crystal & system & method & remark & change in atomic-sphere s occupancy Δn_s (same atom, with the defect minus without) \\
\hline
amorphous In-Ga-O with In:Ga = 2:1 & In atom (with a share of the trapped electrons; neighbours O at 2.18, 2.23, 2.24, 2.29 and 2.47 Å; nearest metal In at 2.87 Å; 3.51 Å from the defect) at interstitial H (charge -1; as a hydroxyl; nearest metals Ga at 2.4 Å, In at 2.5 Å, In at 2.7 Å, In at 2.7 Å and In at 2.8 Å) & r2SCAN meta-GGA & a learned potential made the glass; metals trap two of the electrons, and in HSE06 such forms are almost never as stable as charge +1 & 0.11 \\